Q: What does r2SCAN give for interstitial Li in ZrSiO4 (I41/amd) (remark: a lower state may be missing)?
A: The unpaired-spin count for q = +1 is 0.0 and the unpaired-spin count for q = 0 is 1.

Q: What does HSE06 give for a regular Ge-Ge bond near the interface of nitrided GeO2 on Ge(001) (1.1 Å into the Ge from interface 2, total charge 0, reaction: among the atoms of Ge-Ge + HF, a step that breaks Ge-Ge and F-H and forms Ge-H, Ge-H and Ge-F) (remark: one path at one site in one model; a more direct path may be much lower; not checked against measurements)?
A: The relative energy of the transition state (zero: separated neutral site and HF gas molecule) is 2.08 eV.

Task: estimate the r²SCAN on PBEsol geometries result for a random distribution of ruthenium vacancies in Ru2Si (No. 62) (defect-to-lattice-site ratio 6.2:100, corresponding to 9% of the ruthenium positions).
Answer: approx. Si share of PDOS(EF) 1 % and approx. Ru share of PDOS(EF) 99 %

Task: estimate the transition-state theory with Eckart tunneling on PBE0-D3(BJ)//ωB97X-D3(BJ) result for the gas-phase protolysis Ir(EtCp)(cod) + N2H4 → Ir(NH2NH)(cod) + EtCpH (EtCpH: 1-ethylcyclopentadiene, cod: 1,5-cyclooctadiene) (remark: the same calculation in ωB97M-V missed its lab check on rates).
Answer: base-10 logarithm of the limiting high-pressure rate constant k∞ in cm³ molecule⁻¹ s⁻¹ at 100 °C -31.4, base-10 logarithm of the limiting high-pressure rate constant k∞ in cm³ molecule⁻¹ s⁻¹ at 200 °C -27.9, base-10 logarithm of the limiting high-pressure rate constant k∞ in cm³ molecule⁻¹ s⁻¹ at 300 °C -25.6 and base-10 logarithm of the limiting high-pressure rate constant k∞ in cm³ molecule⁻¹ s⁻¹ at 400 °C -23.9